HSE06 run on CuInAlGa₃O₈ (R3m, no. 160) (remark: doubtful: it includes the strain energy of another functional's geometry) finished: energy of mixing ΔE_mix (reference states: CuInAl₄O₈ and CuInGa₄O₈, both in space group F4̄3m) = 3.664 meV/atom